Compound  Case  Functional  Remark  Preferred charge state with E<sub>F</sub> at the top of the valence band of monoclinic HfO<sub>2</sub> [e]  Stable q for E<sub>F</sub> = CBM of monoclinic HfO<sub>2</sub> [e]
O vacancy near the interface of monoclinic-phase HfO<sub>2</sub>(001) on an amorphous SiO<sub>2</sub> layer  site 5.9 Å inside monoclinic HfO<sub>2</sub>, counted from interface 2, coordinated to 3 Hf  r2SCAN  one site in one model; shallow levels aren't counted  2  -1